When the gas-phase reaction Ca(EtCp)2 → Ca(EtCp) + EtCp is calculated with a collision-limit estimate on ωB97M(2)//PBE0-D3(BJ) (remark: not checked against measurements), the log10 of the upper limit to the high-pressure-limit rate constant (s⁻¹) at 200 °C is -21.9, the log10 of the upper limit to the high-pressure-limit rate constant (s⁻¹) at 300 °C is -14.5 and the log10 of the upper limit to the high-pressure-limit rate constant (s⁻¹) at 400 °C is -9.3.
When the gas-phase reaction ZrHCl3 → ZrCl3 + H is calculated with a collision-limit estimate on r²SCAN-D4//PBE0-D3(BJ) (remark: not checked against measurements), the log10 of the upper limit to the high-pressure-limit rate constant (s⁻¹) at 200 °C is -14.8, the log10 of the upper limit to the high-pressure-limit rate constant (s⁻¹) at 300 °C is -9.4 and the log10 of the upper limit to the high-pressure-limit rate constant (s⁻¹) at 400 °C is -5.6.
We ran a collision-limit estimate on CCSD(T)//PBE0-D3(BJ) on the gas-phase reaction CuCl(NCMe) → CuCl + MeCN (NCMe: acetonitrile) (remark: not checked against measurements) and found that its log10 of the upper limit to the high-pressure-limit rate constant (s⁻¹) at 200 °C is -3.0, its log10 of the upper limit to the high-pressure-limit rate constant (s⁻¹) at 300 °C is 0.6 and its log10 of the upper limit to the high-pressure-limit rate constant (s⁻¹) at 400 °C is 3.1.
We ran a collision-limit estimate on ωB97M-V//PBE0-D3(BJ) on the gas-phase reaction SiCl(OMe)3 → SiCl(OMe)2 + OMe (remark: not checked against measurements) and found that its log10 of the upper limit to the high-pressure-limit rate constant (s⁻¹) at 200 °C is -36.8, its log10 of the upper limit to the high-pressure-limit rate constant (s⁻¹) at 300 °C is -26.9 and its log10 of the upper limit to the high-pressure-limit rate constant (s⁻¹) at 400 °C is -20.0.
When the gas-phase reaction Hf(NHtBu)(NMe2)3 → Hf(NMe2)3 + NHtBu is calculated with a collision-limit estimate on ωB97M-V//PBE0-D3(BJ) (remark: not checked against measurements), the log10 of the upper limit to the high-pressure-limit rate constant (s⁻¹) at 200 °C is -27.4, the log10 of the upper limit to the high-pressure-limit rate constant (s⁻¹) at 300 °C is -19.1 and the log10 of the upper limit to the high-pressure-limit rate constant (s⁻¹) at 400 °C is -13.3.
When the gas-phase reaction GaMe2(SH) → GaMe2 + SH is calculated with a collision-limit estimate on ωB97M-V//PBE0-D3(BJ) (remark: not checked against measurements), the log10 of the upper limit to the high-pressure-limit rate constant (s⁻¹) at 200 °C is -23.7, the log10 of the upper limit to the high-pressure-limit rate constant (s⁻¹) at 300 °C is -16.5 and the log10 of the upper limit to the high-pressure-limit rate constant (s⁻¹) at 400 °C is -11.5.
When the gas-phase reaction P(OH) → P + OH is calculated with a collision-limit estimate on PBE0-D3(BJ) (remark: not checked against measurements), the log10 of the upper limit to the high-pressure-limit rate constant (s⁻¹) at 200 °C is -25.1, the log10 of the upper limit to the high-pressure-limit rate constant (s⁻¹) at 300 °C is -18.0 and the log10 of the upper limit to the high-pressure-limit rate constant (s⁻¹) at 400 °C is -13.1.
When the gas-phase reaction Ru(CO)4(PF3) → Ru(CO)3(PF3) + CO is calculated with a collision-limit estimate on ωB97M-V//PBE0-D3(BJ) (remark: not checked against measurements), the log10 of the upper limit to the high-pressure-limit rate constant (s⁻¹) at 200 °C is 2.7, the log10 of the upper limit to the high-pressure-limit rate constant (s⁻¹) at 300 °C is 5.3 and the log10 of the upper limit to the high-pressure-limit rate constant (s⁻¹) at 400 °C is 7.2.
We ran a collision-limit estimate on ωB97M-V//PBE0-D3(BJ) on the gas-phase reaction [Bi(OSiMe3)3]2 → 2 Bi(OSiMe3)3 (remark: not checked against measurements) and found that its log10 of the upper limit to the high-pressure-limit rate constant (s⁻¹) at 200 °C is 10.5 and its log10 of the upper limit to the high-pressure-limit rate constant (s⁻¹) at 300 °C is 12.5.
When the gas-phase reaction SnCl3 → SnCl2 + Cl is calculated with a collision-limit estimate on CCSD(T)//PBE0-D3(BJ) (remark: not checked against measurements), the log10 of the upper limit to the high-pressure-limit rate constant (s⁻¹) at 200 °C is -1.9, the log10 of the upper limit to the high-pressure-limit rate constant (s⁻¹) at 300 °C is 1.3 and the log10 of the upper limit to the high-pressure-limit rate constant (s⁻¹) at 400 °C is 3.5.
We ran a collision-limit estimate on r²SCAN-D4//PBE0-D3(BJ) on the gas-phase reaction Mo(NEtMe)4 → Mo(NEtMe)3 + NEtMe (remark: not checked against measurements) and found that its log10 of the upper limit to the high-pressure-limit rate constant (s⁻¹) at 200 °C is -6.0, its log10 of the upper limit to the high-pressure-limit rate constant (s⁻¹) at 300 °C is -1.1 and its log10 of the upper limit to the high-pressure-limit rate constant (s⁻¹) at 400 °C is 2.3.
We ran a collision-limit estimate on r²SCAN-D4//PBE0-D3(BJ) on the gas-phase reaction W(nPr)Cl5 → WCl5 + nPr (remark: not checked against measurements; spin-orbit coupling is treated only roughly) and found that its log10 of the upper limit to the high-pressure-limit rate constant (s⁻¹) at 200 °C is 10.5 and its log10 of the upper limit to the high-pressure-limit rate constant (s⁻¹) at 300 °C is 12.1.
We ran a collision-limit estimate on ωB97M(2)//PBE0-D3(BJ) on the gas-phase reaction BF2Cl → BF2 + Cl (remark: not checked against measurements) and found that its log10 of the upper limit to the high-pressure-limit rate constant (s⁻¹) at 200 °C is -39.3, its log10 of the upper limit to the high-pressure-limit rate constant (s⁻¹) at 300 °C is -29.5 and its log10 of the upper limit to the high-pressure-limit rate constant (s⁻¹) at 400 °C is -22.6.
We ran a collision-limit estimate on r²SCAN-D4//PBE0-D3(BJ) on the gas-phase reaction [InH2(NH2)]2 → 2 InH2(NH2) (remark: not checked against measurements) and found that its log10 of the upper limit to the high-pressure-limit rate constant (s⁻¹) at 200 °C is -3.4, its log10 of the upper limit to the high-pressure-limit rate constant (s⁻¹) at 300 °C is 0.6 and its log10 of the upper limit to the high-pressure-limit rate constant (s⁻¹) at 400 °C is 3.4.
We ran a collision-limit estimate on r²SCAN-D4//PBE0-D3(BJ) on the gas-phase reaction Ru(OAc)3 → Ru(OAc)2 + OAc (remark: not checked against measurements) and found that its log10 of the upper limit to the high-pressure-limit rate constant (s⁻¹) at 200 °C is -15.2, its log10 of the upper limit to the high-pressure-limit rate constant (s⁻¹) at 300 °C is -9.1 and its log10 of the upper limit to the high-pressure-limit rate constant (s⁻¹) at 400 °C is -4.8.
We ran a collision-limit estimate on CCSD(T)//PBE0-D3(BJ) on the gas-phase reaction PH2Br → PH2 + Br (remark: not checked against measurements) and found that its log10 of the upper limit to the high-pressure-limit rate constant (s⁻¹) at 200 °C is -12.7, its log10 of the upper limit to the high-pressure-limit rate constant (s⁻¹) at 300 °C is -7.7 and its log10 of the upper limit to the high-pressure-limit rate constant (s⁻¹) at 400 °C is -4.2.